First-principles data

interstitial O at the coincidence interface of Si-terminated CoSi2(111) with Si-terminated 3C-SiC(111), most stable interstitial site, one solute atom per 1.10 nm², matched at 9:13 surface cells, rotated by 13.9°, SiC strained by 1.5% and 1.5% by r2SCAN meta-GGA (remark: not checked against measurements; an idealized interface, with no sites tried inside the SiC) -> energy change on segregation from an interstitial site in bulk CoSi$_2$ (negative if energetically favourable) -1.91 eV
Br adsorbed on clean Ir(111), coverage 15.7 nm⁻², removal of one surface atom as IrBr3(g), 0.76 nm² cell by rev-vdW-DF2//r2SCAN+rVV10 (remark: not checked against measurements; a rebuilt layer, which a real surface needn't reach; an upper bound) -> removal energy at the easiest site found, with any ligands taken from the surface 3.51 eV
aqueous cleavage of the Si-Si bond of SiH2(OH)-SiH2PH2 (a cluster model of phosphorus-doped silicon) by OH⁻, 3 further explicit waters, etchant at 1 mol/L, associative path by LC-ωPBE-D3(BJ)/SMD//B3LYP-D4 (remark: this method missed its lab check; in ωB97M-V/SMD it lies below a neighboring minimum, so is no barrier from that side) -> relative Gibbs energy of TS2 (Si-Si cleavage, 25 °C, separated reactants = 0) 31.3 kJ/mol
gas-phase dissociative electron attachment e⁻ + GeHEt2 → GeHEt + C2H5⁻ by PBE0-D3(BJ)//ωB97X-D3(BJ) (remark: not checked against measurements) -> thermodynamic threshold energy at 0 K 2.39 eV
the gas-phase ion-pair formation e⁻ + CrOCl3 → CrOCl2⁺ + Cl⁻ + e⁻ by CCSD(T)//ωB97X-D3(BJ) (remark: not checked against measurements; some of this molecule's thresholds have a large triples correction; spin-contaminated) -> thermodynamic threshold energy at 0 K 9.22 eV
amorphous TiO$_2$ surface with an OH density of 4.1 nm⁻², reaction MoCl5 → MoCl4* + Cl* at a full inhibitor layer of butylphosphonic acid (bound by BuPO3H2 + OH* → PC4H10O3* + H2O; 3.4 per nm²), 1.46 nm² cell by optB88-vdW//r2SCAN+rVV10 (remark: not checked against measurements; a product has no bond to the surface, and might desorb; a surface atom is drawn up, over an unknown barrier; one patch of a glass that a learned potential made) -> ΔE, separated reactants → adsorbed products -1.05 eV
a-InGaZnO (In:Ga:Zn = 1:3:2), Ga atom (neighbours O at 1.85, 1.89, 1.97 and 2.20 Å; H at 1.71 Å; nearest metal Ga at 2.82 Å; 1.71 Å from the defect) at an O vacancy holding one H (charge +1; as H on metal; the missing O was bonded to 1 In, 1 Ga and 1 Zn; nearest metals Zn at 1.7 Å, Ga at 2.0 Å, In at 2.6 Å, Ga at 3.1 Å and Ga at 3.2 Å) by r2SCAN ΔSCF (remark: not checked against measurements; a learned potential made the glass; without the cell's charged background, about 0.2 eV higher per unit of positive charge) -> Ga 2p core-level binding energy shift relative to the Ga average in the defect-free film 0.41 eV
P42/nmc-phase HfO$_2$ (tetragonal), clamped to the polar phase's (001) plane at -1% biaxial strain, in its own lowest orientation by r2SCAN+rVV10 -> average transverse effective charge Z*$_T$ of Hf 5.28 e, average transverse effective charge Z*$_T$ of O -2.64 e